Rb2CaZnF6 (P4/mmm) / PET-MAD-S 1.6+D3(BJ) (machine-learned potential) / formation enthalpy -3.32 eV/atom
CP₂ (#205) / MACE-MPA-0 (machine-learned potential) / formation enthalpy 1.36 eV/atom
PbIr₆Ge (#187) / optB88-vdW (remark: doubtful: it includes the strain energy of another functional's geometry) / formation enthalpy 0.38 eV/atom
LuSi₂NbO₈ (#119) / PBEsol (remark: doubtful: it includes the strain energy of another functional's geometry) / formation enthalpy -3.00 eV/atom
Li₂Ba₂CS (#187) / PET-MAD-S 1.6 (machine-learned potential) / formation enthalpy -0.53 eV/atom
SnAuNi₂ (#225) / PBEsol / formation enthalpy -0.15 eV/atom
HfW2VSi4 (Pm) / PET-OMat-S (machine-learned potential) / formation enthalpy -0.26 eV/atom
MoSeTe (#187) / r2SCAN (remark: doubtful: it includes the strain energy of another functional's geometry) / formation enthalpy -0.49 eV/atom